First-principles data

According to r2SCAN+rVV10//rev-vdW-DF2, the decomposition of surface-bound NH3 to surface-bound NH2 and H on Mo(321) with 3.0 coadsorbed (CH3)3CN per nm² (in-plane cell area 1.67 nm²) (remark: the same calculation in rev-vdW-DF2 missed its lab check on clean surfaces' barriers; the layer has a lower arrangement that the search missed; counts from the reactant's rearranged layer; the top may be too high, as its layer is in a higher form than the reactant's; the search may have missed a lower arrangement of the layer; any barrier to entering the layer is left out) has an ETS relative to the gas-phase reactant of -0.40 eV. At the transition-state theory on RPBE//r2SCAN+rVV10 level, the etch step (*O)SiF3 + H(g) → *O• + SiHF3(g) (H• breaking the last Si-O back bond, from the Si side; once the site has reacted with 2 HF) on a-SiO2 surface, F surface density 4.1 nm⁻² (four-coordinate silicon site, initial bond distances 1.56, 1.57 and 1.57 Å to fluorine and 1.60 Å to oxygen, 1.45 nm² cell) (remark: r2SCAN+rVV10 missed its lab check on barriers; one patch of a glass that a learned potential made; one site of one small amorphous model; other bonds change too; semilocal DFT tends to lower or remove radicals' barriers; the surface is metastable, as it has a lower form) shows a common logarithm of the reaction frequency per free site in s⁻¹ at 25 °C, gas supplied at 1 Torr of -28.4, a common logarithm of the reaction frequency per free site in s⁻¹ at 250 °C, gas supplied at 1 Torr of -14.0 and a common logarithm of the reaction frequency per free site in s⁻¹ at 600 °C, gas supplied at 1 Torr of -6.4. At the DFT-r2SCAN level, Zr at the Ta position in hexagonal Ta5N6 [P6_3/mcm, #193] (most stable of the symmetry-inequivalent sites) shows a net Bader charge of zirconium of 2.25 e, a magnetic moment on the Zr atom of 0 μ_B, a V_rel of 3.3 Å³ and a minimum Zr-N distance of 2.18 Å. At the rev-vdW-DF2 level, the splitting of surface-bound CH3CH2I into surface-bound C2H5 and I on the rhodium (111) surface already carrying 1.9 cyclopentadienyl ligands per square nanometer (in-plane cell area 1.57 nm²) (remark: this method missed its lab check on clean surfaces' barriers; any barrier to entering the layer is left out) shows an ETS relative to the gas-phase reactant of -0.76 eV. According to HSE06-D3//r2SCAN+rVV10, adsorbed ZrCl4 on bare amorphous Al2O3 (molecular adsorption, coverage 0.90 nm⁻²) (remark: not checked against measurements; one small patch, and a learned potential made the glass; at best metastable, as a reacted form is lower in r2SCAN+rVV10) has an adsorption energy (negative if bound) of -3.28 eV. According to ωB97X-D3(BJ), the reactant complex of the gas-phase protolysis Ru(Me-amd)2(CO)2 + (CH3)2NNH2 → Ru(CH3N(CH3)NH)(Me-amd)(CO)2 + HMe-amd (singlet; HMe-amd: N,N'-dimethylacetamidine, Me-amd: N,N'-dimethylacetamidinate) has a d(Ru–N) for the bond broken by the reaction of 2.14 Å, a ruthenium-nitrogen bond order from Mayer analysis for the bond that the reaction breaks of 0.51, a d(H–N) for the bond broken by the reaction of 1.08 Å, a hydrogen-nitrogen bond order from Mayer analysis for the bond that the reaction breaks of 0.85, a Ru-N bond distance (bond that forms during the reaction) of 2.12 Å and a Mayer bond order of the Ru–N bond formed in the reaction of 0.56. At the PBEsol on HSE06 geometries level, F on O's site next to Sc on Hf's site in HfZrO4 [Pc] (polar orthorhombic phase, Hf and Zr in alternate (001) planes, charge -1, spin 1/2, on the O site with 2 Hf and 1 Zr at a mean 2.11 Å, about C1 symmetry, nucleus: Zr with 7 O at 2.06 to 2.26 Å, 3.52 Å from the atom with the most spin) (remark: not checked against measurements) shows a quadrupolar coupling constant of ⁹¹Zr of -22.0 MHz. At the RPBE level, tetragonal pentatungsten trisilicide [I4/mcm, #140] (W5Si3 structure, sheared on the (110) plane in the [1-11] direction, all other stresses zero) shows a τ_true at shear strain γ = 21% of 16.5 GPa, a τ_true at shear strain γ = 21.9% of 16.6 GPa, a τ_true at shear strain γ = 22.3% of 16.6 GPa and a τ_true at shear strain γ = 22.8% of 11.8 GPa. At the B3LYP-D4/C-PCM level, the first transition state in the aqueous cleavage of the Si-N bond of Si(OSi(OH)3)(OH)2-NHSiH3 (a cluster model of nitride with silica on it) by F⁻ with NH4⁺ (3 further explicit waters, etchant at 1 mol/L, its parts already together, associative path; at this point: Si-F forms) shows a d(Si–N) for the bond to the leaving group of 1.706 Å, a magnitude of the unstable-mode frequency of 146 cm-1, a forming Si–F bond distance of 2.265 Å and a bond angle between the attacking and departing groups of 78 deg. At the r2SCAN with a full core hole level, an O atom (neighbours In at 2.11 Å (which has 5 O), In at 2.20 Å (5 O), In at 2.21 Å (5 O), In at 2.30 Å (4 O); 2.7 Å from the defect) at an O vacancy (charge 0; the missing O was bonded to 4 In; nearest metals In at 1.5 Å, In at 1.9 Å, In at 2.4 Å, In at 2.6 Å and In at 3.7 Å) in amorphous oxide with a metal composition of In:Ga:Zn = 10:1:1 (1 eV broadening applied, energy calibrant: measured ZnO peak) (remark: not checked against measurements; a learned potential made the glass; includes a lasting rearrangement of the glass) shows an O K-edge absorption intensity at the top of peak 1 of 2 (as a cross section) of 1.07 Mb and a maximum cross-section σ_max of O K-edge absorption peak 2 of 2 of 0.72 Mb. At the DFT-r2SCAN level, cleavage along the (100) plane of tetragonal copper dialuminide [I4/mcm, #140] (C16-type structure, one atomic plane shared out between the two cleavage faces, with Al outermost on both) shows a constrained (uniaxial-strain) modulus M normal to the plane of 200 GPa. At the HSE06 ΔSCF level, an O atom (bonded to 3 Al at 1.79 to 1.85 Å; 2.6 Å from the defect's centre; 1.1 Å into the amorphous Al2O3 from the interface at the N face (000-1) of GaN) at an N vacancy (charge +1; 0.9 Å into the GaN from the interface at the N face (000-1) of GaN) in a stack of Al2O3-on-GaN heterostructure with (0001) substrate orientation (remark: atoms' shifts narrowly missed their lab check; one small model of the interface; the glass has partly ordered) shows an O 1s CLS vs. the same atom with the defect absent of 0.88 eV.